DFT results

When ZnMgO2(11-20) (space group R3m, #160) (4.8 Å thin film) is calculated with DFT (r2SCAN), the average nearest-neighbor distance is 1.889 Å, the film thickness measured between the outermost atomic centers is 3.240 Å and the minimum interatomic distance is 1.844 Å.
We ran DFT-PBEsol on a (111)-oriented surface of Mn (elemental manganese) (space group Fm-3m, #225) (14.0 Å thin film) (remark: doubtful) and found that its average nearest-neighbor distance is 2.386 Å, its film thickness measured between the outermost atomic centers is 11.84 Å and its minimum interatomic distance is 2.350 Å.
We ran r2SCAN+D3(BJ) on a sheet of Sb4SeTe5 (space group C2/m) (2 layers) and found that its average nearest-neighbor distance is 2.996 Å, its thickness between the outermost atoms is 17.65 Å and its mean interlayer distance is 10.29 Å.
We ran DFT-PBE on a (110)-oriented surface of CuAlTe2 (copper aluminium ditelluride) (space group I-42d, #122) (4.3 Å thin film) and found that its average nearest-neighbor distance is 2.558 Å, its film thickness measured between the outermost atomic centers is 3.155 Å and its minimum interatomic distance is 2.515 Å.
We ran DFT-PBE on the (001) surface of γ-TiCu (space group P4/nmm) (17.8 Å film) and found that its average nearest-neighbor distance is 2.603 Å, its film thickness measured between the outermost atomic centers is 15.93 Å and its minimum interatomic distance is 2.571 Å.
We ran DFT-PBE on BiRbO2(001) (space group C2/c, #15) (7.6 Å thin film) and found that its average nearest-neighbor distance is 2.288 Å, its film thickness measured between the outermost atomic centers is 5.535 Å and its minimum interatomic distance is 2.013 Å.
When TiSiGe(110) (space group F222, #22) (4.2 Å thin film) is calculated with DFT-PBEsol, the average nearest-neighbor distance is 2.502 Å, the film thickness measured between the outermost atomic centers is 3.230 Å and the minimum interatomic distance is 2.496 Å.
We ran DFT (r2SCAN) on RbO(100) (space group Immm, #71) (10.4 Å thin film) and found that its average nearest-neighbor distance is 2.150 Å, its film thickness measured between the outermost atomic centers is 8.283 Å and its minimum interatomic distance is 1.515 Å.
We ran DFT-PBEsol on a (101) film of AgO (about 8 Å thick, with N for the outermost O) and found that its average nearest-neighbor distance is 2.040 Å, its thickness between the outermost atoms is 6.588 Å and its nearest-neighbour distance from a substitution site to the rest of the slab is 1.980 Å.
We ran DFT-PBE on Sn2Ge2SeTe3(010) (space group Cm, #8) (6.5 Å thin film) and found that its average nearest-neighbor distance is 2.729 Å, its film thickness measured between the outermost atomic centers is 4.358 Å and its minimum interatomic distance is 2.569 Å.
We ran DFT-PBE on Ni3FeB2(110) (space group Fmm2, #42) (7.3 Å thin film) and found that its average nearest-neighbor distance is 2.031 Å, its film thickness measured between the outermost atomic centers is 6.383 Å and its minimum interatomic distance is 1.946 Å.
We ran DFT-PBEsol on In2NP(110) (space group Pmc21, #26) (6.6 Å thin film) and found that its average nearest-neighbor distance is 2.183 Å, its film thickness measured between the outermost atomic centers is 5.544 Å and its minimum interatomic distance is 2.043 Å.
When a (100)-oriented surface of ZrTiO4 (zirconium titanate) (space group I-4m2, #119) (7.7 Å thin film) is calculated with DFT (LDA), the average nearest-neighbor distance is 1.897 Å, the film thickness measured between the outermost atomic centers is 6.607 Å and the minimum interatomic distance is 1.758 Å.
We ran DFT-PBE on HfCaO2F2(11-20) (space group R3m, #160) (7.4 Å thin film) and found that its average nearest-neighbor distance is 2.091 Å, its film thickness measured between the outermost atomic centers is 6.570 Å and its minimum interatomic distance is 1.960 Å.
We ran DFT-PBEsol on AlSc2N3(100) (space group C2/m, #12) (4.6 Å thin film) and found that its average nearest-neighbor distance is 1.987 Å, its film thickness measured between the outermost atomic centers is 3.390 Å and its minimum interatomic distance is 1.830 Å.
We ran DFT-PBE on Ge6SiC(11-20) (space group P3m1, #156) (3.9 Å thin film) and found that its average nearest-neighbor distance is 2.210 Å, its film thickness measured between the outermost atomic centers is 2.807 Å and its minimum interatomic distance is 1.900 Å.
We ran DFT-PBEsol on MoHfAs2(010) (space group Imm2, #44) (5.3 Å thin film) and found that its average nearest-neighbor distance is 2.540 Å, its film thickness measured between the outermost atomic centers is 3.722 Å and its minimum interatomic distance is 2.474 Å.
We ran PBE+D3(BJ) on an atomically thin sheet of BiSbSeTe2 (space group R3m, #160) (2-layer) and found that its average nearest-neighbor distance is 3.013 Å, its thickness between the outermost atoms is 17.06 Å and its mean interlayer distance is 9.905 Å.
When TiZrSi2(100) (space group Pmn21, #31) (3.7 Å thin film) is calculated with DFT-PBE, the average nearest-neighbor distance is 2.525 Å, the film thickness measured between the outermost atomic centers is 2.114 Å and the minimum interatomic distance is 2.413 Å.
We ran DFT-PBE on CoFeB2(100) (space group Pmn21, #31) (4.5 Å thin film) and found that its average nearest-neighbor distance is 1.939 Å, its film thickness measured between the outermost atomic centers is 2.926 Å and its minimum interatomic distance is 1.794 Å.
We ran DFT-PBE on the (100) surface of LaNiBN (space group P4/nmm) (5.6 Å film) and found that its average nearest-neighbor distance is 1.839 Å, its film thickness measured between the outermost atomic centers is 3.659 Å and its minimum interatomic distance is 1.372 Å.
We ran DFT-PBE on Zr2CO(10-10) (space group R-3m, #166) (3.8 Å thin film) and found that its average nearest-neighbor distance is 2.172 Å, its film thickness measured between the outermost atomic centers is 3.591 Å and its minimum interatomic distance is 2.138 Å.
We ran DFT-PBEsol on Ta2As3P(010) (space group Cm, #8) (10.0 Å thin film) and found that its average nearest-neighbor distance is 2.525 Å, its film thickness measured between the outermost atomic centers is 8.582 Å and its minimum interatomic distance is 2.411 Å.
We ran DFT-PBEsol on wurtzite aluminium arsenide(10-10) (17.4 Å thin film) and found that its average nearest-neighbor distance is 2.438 Å, its film thickness measured between the outermost atomic centers is 15.56 Å and its minimum interatomic distance is 2.362 Å.